DFT results

compound & system & method & remark & shift of the onset of the O K-edge absorption (relative to the same atom without the defect) [eV] & shift of the centroid of the O K-edge absorption (relative to the same atom without the defect) [eV] \\
\hline
amorphous In-Ga-Zn-O (In:Ga:Zn = 1:4:1) & O atom (neighbours Ga at 1.79 Å (which has 4 O), Ga at 1.84 Å (4 O), Ga at 1.93 Å (5 O); 2.23 Å from the defect) at an O vacancy (charge +2; the missing O was bonded to 3 Ga; nearest metals Ga at 2.4 Å, Ga at 2.7 Å, Ga at 2.9 Å, Ga at 3.3 Å and Ga at 3.5 Å) & r²SCAN with half a core hole & such values missed their lab check; a learned potential made the glass & 0.40 & 0.14 \\
amorphous Ga-Zn oxide (Ga:Zn = 5:1) & O atom (neighbours Ga at 1.86 Å (which has 4 O), Ga at 1.89 Å (4 O), Ga at 1.98 Å (4 O); 1.81 Å from the defect) at an O vacancy (charge +2; the missing O was bonded to 3 Ga; nearest metals Ga at 1.8 Å, Ga at 2.4 Å, Ga at 2.6 Å, Ga at 2.9 Å and Ga at 3.3 Å) & LAK with a full core hole on r²SCAN geometries & such values missed their lab check; a learned potential made the glass; includes a lasting rearrangement of the glass & -0.28 & -0.41 \\
a-InGaO (In:Ga = 3:1) & O atom (neighbours Ga at 1.96 Å (which has 4 O), Ga at 1.97 Å (4 O), In at 2.17 Å (4 O); 2.24 Å from the defect) at an O vacancy (charge +2; the missing O was bonded to 3 In and 1 Ga; nearest metals Ga at 2.0 Å, In at 2.3 Å, In at 2.7 Å, In at 2.8 Å and In at 3.1 Å) & LAK with a full core hole on r²SCAN geometries & such values missed their lab check; a learned potential made the glass & 0.34 & 0.09 \\
amorphous In-Ga-Zn-O (In:Ga:Zn = 2:1:1) & O atom (neighbours Ga at 1.94 Å (which has 5 O), Zn at 2.04 Å (4 O), Zn at 2.13 Å (4 O), In at 2.16 Å (4 O); 2.65 Å from the defect) at an O vacancy (charge 0; the missing O was bonded to 3 In and 1 Zn; nearest metals In at 1.8 Å, In at 2.0 Å, Zn at 2.1 Å, In at 2.6 Å and Ga at 3.3 Å) & r²SCAN with half a core hole & such values missed their lab check; a learned potential made the glass & -0.60 & -0.34 \\